First-principles data

* OH-terminated amorphous SiO<sub>2</sub> (4.1 OH nm⁻²), etch step (*O)3SiF + MeOH(g) → (*O)2SiF(OCH3) + *OH (MeOH breaking the Si-O back bond), at the Si that starts bonded to F at 1.58, O at 1.60, O at 1.61 and O at 1.63 Å, whose 1.63 Å bond breaks, 1.45 nm² cell: r2SCAN+rVV10 (remark: one patch of a glass that a learned potential made; one site of one small amorphous model; the reference surface relaxed to a lower form; the surface is metastable, as it has a lower form; charges from the smooth valence density) net atomic charge of the reacting Si in the TS from Bader analysis 3.25 e, net atomic charge of the reacting H in the TS from Bader analysis 0.67 e